{"formula": "orthorhombic AgAmKTe3", "sg": "Cmcm", "xc": "r2SCAN+rVV10", "electronic density of states N(E_F) with SO coupling [per eV per atom]": 0.57}
{"formula": "HfZr", "sg": "P-6m2", "xc": "r²SCAN", "electronic density of states N(E_F) with SO coupling [per eV per atom]": 0.69, "spin-orbit-corrected cohesive energy E_coh [eV per atom]": 5.80}